First-principles data

ZnSb2O6 (P42/mnm) by r2SCAN → energy of formation -1.6 eV per atom
RbBiO₃ (#148) by r2SCAN → density 6.19 g/cm³, cohesive energy 3.57 eV/atom
RbHf₂(AsO₄)₃ (#167) by DD-RSH-CAM with spin-orbit coupling → calculated band gap 8.9 eV
Hf₂Se (#129) by r²SCAN+rVV10 → energy of formation -0.9 eV per atom
Sr2Zn2As3 (C2/m) by a learned potential, on slabs that it relaxed and DFT didn't → mean surface energy of the equilibrium shape, from slabs that a learned potential relaxed and DFT didn't 0.73 J/m², share of the equilibrium shape on its main form of face, from slabs that a learned potential relaxed and DFT didn't 29 %, flatness of the equilibrium shape, from slabs that a learned potential relaxed and DFT didn't 1.04, elongation of the equilibrium shape, from slabs that a learned potential relaxed and DFT didn't 1.17, sphericity of the equilibrium shape, from slabs that a learned potential relaxed and DFT didn't 0.91
Pb3FeSn12Te16 (R3m) by r²SCAN+rVV10 → net moment 0.0 μB per atom
GeSiTe₃ (#14) by r2SCAN → density 4.41 g/cm³, energy above competing phases 60 meV/atom, cohesive energy 3.10 eV/atom
Ga(NO₂)(NO₃)₄ (#5) by r²SCAN+rVV10 → density 2.49 g/cm³, energy above competing phases -10 meV/atom, cohesive energy 3.81 eV/atom
Hf₅NiSb₃ (#193), (10-10) slab by r2SCAN → adsorption energy of F by r2SCAN -2.534 eV
AgSn2As3 (Cc), (010) surface by RPBE (remark: relaxed again to a volume 9% larger than its try's) → adsorption energy of H by RPBE -0.13 eV, adsorption energy of OH by RPBE 0.05 eV, adsorption energy of H less that of OH by RPBE -0.18 eV
TaMn₃Ni₁₂ (#123), (114) slab by r2SCAN → adsorption energy of H by r2SCAN -0.77 eV, adsorption energy of Cl by r2SCAN -2.02 eV, adsorption energy of H less that of Cl by r2SCAN 1.25 eV
Ba₃Sc₂O₆ (#139) by HSE06 → calculated band gap 3.5 eV
TiV₂O₇ (#205), Ti-site Sc by the study of a defect (r²SCAN, along one configuration coordinate) → width of the defect's emission band at half its height, at 300 K 0.61 eV, defect's Huang-Rhys factor 9.8
PbZrO4 (I41/a) by r2SCAN → elongation of the equilibrium shape 1, flatness of the equilibrium shape 1.3, share of the equilibrium shape on its main form of face 40 %, mean surface energy of the equilibrium shape 1.071 J/m², formation energy of a 5 nm particle -2.200 eV per atom, sphericity of the equilibrium shape 0.92
melilite-type Ca₂MgGe₂O₇ by DD-r²SCANH with spin-orbit coupling → excess of the least direct gap over the band gap by DD-r2SCANH 0.10 eV
CsYZnTe₃ (#63) by r2SCAN → bulk modulus 20 GPa